Computed values

PBEsol on HSE06 geometries run on diamond cubic Si (space group Fd-3m, No. 227), substitutional Se dopant, charge +1, spin 1/2, about Td symmetry, nucleus: Si with 4 Si at 2.36 Å, 5.83 Å from the atom with the most spin, mean of 12 alike finished: local spin population from Voronoi analysis = 0.006 electrons